Simulation summary

Formula & Symmetry & System & expt. & Functional & Remark & Result \\
\hline
SnSi2O6 & C2 & - & - & HSE06@PBE & - & calculated widest gap near the Fermi level 5.064 eV; calculated gap between filled and empty levels 5.064 eV \\
Li$_5$Al$_4$ & C2/m & Pb$_{\mathrm{Al}}$ (next to 3 Al and 11 Li), 1 in 32 & - & r²SCAN+rVV10 & - & density of states within about 0.4 eV of the Fermi level 0.143 states/eV per atom \\
WGeSi & P4/nmm & - & - & PBEsol & without LO-TO splitting & highest zone-center phonon frequency 406 cm⁻¹ \\
TiNbRu4Al2 & R-3m & Mo substituting for Nb, 1 in 4 & - & PBEsol & - & substitution energy 0.71 eV \\
Cd$_2$TeSe & P$\bar{4}$m2 & - & - & PW91 & - & calculated band gap 0.39 eV \\
B2NAs & C2/m & (010) surface, 5.3 Å film & - & PBE & - & ionization potential 5.25 eV \\
MoCrC$_2$ & P$\bar{3}$m1 & (10$\bar{1}$0) surface, 4.9 Å film & - & PBEsol & doubtful & mean distance to the nearest neighbour 1.991 Å; distance between the film's outermost nuclei 3.539 Å; shortest distance between two atoms 1.945 Å \\
RbO$_3$Br & R3m & (11$\bar{2}$0) surface, 12.3 Å film & - & r2SCAN & - & calculated band gap 4.60 eV \\
rock salt TiC & Fm$\bar{3}$m & Mn$_{\mathrm{Ti}}$, 1 in 16 & - & PBEsol & - & lattice constant a 4.278 Å; mean distance from the doped site to its 6 nearest neighbours 2.107 Å; change in volume per atom -1.039 % \\
HfZrTiN$_3$ & Imm2 & - & - & PBE & - & formation energy -1.72 eV per atom \\
SnPtS$_4$ & C2/m & - & - & vdW-DF & - & volume 23.7 Å³ per atom \\
Hf$_2$SSe$_2$Te & Pm & nanosheet, 1 layer & - & r²SCAN+rVV10 & - & ionization potential 5.25 eV \\
orthorhombic tridymite (SiO$_2$) & C222$_1$ & (110) surface, 13.1 Å film & - & PBEsol & doubtful & distance between the film's outermost nuclei 10.79 Å \\
t-HfO$_2$ & - & (100) surface, 9.0 Å film & - & WC & doubtful: it includes the strain energy of another functional's geometry & surface energy 1.77 J/m² \\
K$_2$HCl & R$\bar{3}$m & neutral Vac$_{\mathrm{H}}$, 28-atom cell & - & PBE & - & mean outward shift of the defect site's first shell of neighbours 0.108 Å; largest shift of a host atom 0.112 Å \\
Na3I2Br & P-6m2 & - & - & PET-OMat-S (machine-learned potential) & - & elastic constant C44 4.53 GPa; Poisson's ratio (Hill average) 0.311; longitudinal speed of sound in a polycrystal 2.724 km/s; transverse speed of sound in a polycrystal 1.427 km/s; elastic Debye temperature 148.6 K \\
In2SbAs & P-4m2 & neutral Cu interstitial, 32-atom cell, from the pure elements & - & PBEsol & doubtful & formation energy 1.08 eV \\
hexagonal NbSi$_2$ & - & - & formation enthalpy = -138 kJ/mol (298 K) & PBE & doubtful: it includes the strain energy of another functional's geometry & formation energy -0.56 eV per atom \\
Mg$_3$Bi & Pm$\bar{3}$m & - & - & PBEsol & - & lattice constant a 4.563 Å; density 4.928 g/cm³; mean distance to the nearest neighbour 3.226 Å; shortest distance between two atoms 3.226 Å \\
ThSi2-type BaGe2 & I41/amd & (110) surface, 10.0 Å film & - & BLYP & - & density of states within about 0.2 eV of the Fermi level 0.402 states/eV per atom \\
SnSi$_7$ & P$\bar{4}$3m & Sb$_{\mathrm{Sn}}$, 1 in 4 & - & MACE-MPA-0 (machine-learned potential) & - & substitution energy 0.15 eV \\
rutile TiO$_2$ & P4$_2$/mnm & (100) surface, 11.5 Å film & TiO2 (rutile, P42/mnm): mean surface energy = 2.2 J/m² (anhydrous surface) & MACE-MPA-0 (machine-learned potential) & - & surface energy 0.60 J/m² \\
NbWMo$_2$S$_8$ & Pmm2 & - & - & r2SCAN & doubtful: it includes the strain energy of another functional's geometry & formation energy -0.98 eV per atom \\
ZrSnTe & P4/nmm & neutral Zr$_{\mathrm{i}}$, 24-atom cell, from the pure elements & - & LAK & doubtful: it includes the strain energy of another functional's geometry & formation energy 4.95 eV \\
BaCoO$_2$ & P3$_1$21 & - & - & PBE & - & density of states within about 0.4 eV of the Fermi level 0.582 states/eV per atom; spin polarisation near the Fermi level -71.45 %; largest spin moment on one atom 2.371 μB \\
MnCo$_2$Si & - & (110)-oriented slab, about 8 Å thick, with Ni for the outermost Co & - & PBEsol & - & work function 4.84 eV \\
Y2AsBr3 & P4/mmm & - & - & PBEsol & - & density of states within about 0.4 eV of the Fermi level 0.245 states/eV per atom \\
NiZnAl4 & I422 & Cu substituting for Ni, 1 in 4 & - & PBEsol & - & lattice constant a 6.060 Å; lattice constant c 4.819 Å; mean distance from the doped site to its 10 nearest neighbours 2.590 Å; change in volume per atom 1.077 % \\
Ge$_3$Si$_3$N$_8$ & Pm & In$_{\mathrm{Si}}$ (site 2 of 3), 1 in 6 & - & PBE & doubtful: the moment doesn't fit the electron count, so bands are partly filled on this k-mesh & net spin moment of the cell 0.695 μB; largest spin moment on one atom 0.229 μB \\
ScAlO3 & R3c & - & - & vdW-DF-C09 & doubtful: it includes the strain energy of another functional's geometry & formation energy -3.53 eV per atom \\
ZnTiO$_2$Cl$_2$ & Pmm2 & nanosheet, 3 layers & - & PBE+D3(BJ) & - & calculated band gap 1.33 eV \\
Y2O3 & R-3c & (0001) surface, 15.2 Å film & Y2O3 (Ia-3): electron affinity = 1.84 eV & HSE06@PBE & - & electron affinity 0.97 eV \\